First-principles data

HfSnGe₂O₈ (No. 35), +0.75% biaxial strain in the (001) plane by DFT-PBEsol => longest distance from Ge to its first shell of neighbours 1.970 Å, strain normal to the (001) plane -0.471 %
WMoO₆ (tungsten molybdenum oxide) (No. 85), +1.5% biaxial strain in the (001) plane, other dimensions held by DFT-PBE => energy relative to the unstrained cell 1.710 meV/atom, mean in-plane stress, positive in tension 2.517 GPa